Calculated properties

PET-OMat-S (machine-learned potential) run on Cd3CoSe4 (Amm2) finished: incompressibility = 46 GPa
MACE-MPA-0+D3(BJ) (machine-learned potential) run on ZnCd4HgS6 (Pm) finished: incompressibility = 59 GPa
MACE-MPA-0 (machine-learned potential) run on TaNbW3 (I4mm) finished: incompressibility = 307 GPa
PBEsol run on ordered In0.5Ga0.5Sb (C2) finished: incompressibility = 47 GPa
PBEsol run on ordered GeTe0.75S0.25 (R3m) finished: incompressibility = 45 GPa
PET-OMAD-S+D3(BJ) (machine-learned potential) run on ZnSnBr6 (R3) finished: incompressibility = 19 GPa
PET-OMat-S (machine-learned potential) run on Ti4CN3 (P4/mmm) finished: incompressibility = 264 GPa
PBEsol run on ordered W0.5Mo0.5Si2 (Cmme) finished: incompressibility = 227 GPa